## Ru at the Σ9 (114)[1-10] symmetric tilt grain boundary in fcc Cu, substituting for Cu, 0.92 solute atoms per nm²
PBEsol + Landauer transport results
remark: the same calculation in r2SCAN missed its lab check on pure metals' clean boundaries; a lower structure may exist; may not be converged
solute contribution to the specific grain boundary resistance: 0.131 fΩ m²
AR: 0.248 fΩ m²
R̄: 22.0 %
Landauer G/A: 0.8857 ×10¹⁵ S/m²

## O solute at the fcc Ir Σ7 (321)[-111] STGB, on Ir sites, solute coverage 3.62 atoms/nm²
PBEsol + SOC + Landauer transport results
remark: the same calculation in r2SCAN missed its lab check on pure metals' clean boundaries; may not be converged
solute contribution to the specific grain boundary resistance: 0.092 fΩ m²
AR: 0.835 fΩ m²
R̄: 61.5 %
Landauer G/A: 0.7360 ×10¹⁵ S/m²

## Σ11 (113)[1-10] symmetric tilt grain boundary in L1₂ Al3Sc with Mg at the Sc site, number of solute atoms per unit GB area = 0.9 nm⁻²
PBEsol + Landauer transport results
remark: the same calculation in r2SCAN missed its lab check on pure metals' clean boundaries; may not be converged
solute contribution to the specific grain boundary resistance: -0.080 fΩ m²
AR: 1.64 fΩ m²
R̄: 48.5 %
Landauer G/A: 0.2961 ×10¹⁵ S/m²

## molybdenum at a Σ3 (112)[1-10] symmetrical tilt grain boundary in face-centered cubic rhodium, on Rh sites, solute coverage 5.65 atoms/nm²
r²SCAN + Landauer transport results
remark: this method missed its lab check on pure metals' clean boundaries; the solute hardly binds there; the solute's site lies off the boundary plane; may not be converged
solute contribution to the specific grain boundary resistance: 0.15 fΩ m²
AR: 0.518 fΩ m²
R̄: 54.5 %
Landauer G/A: 1.053 ×10¹⁵ S/m²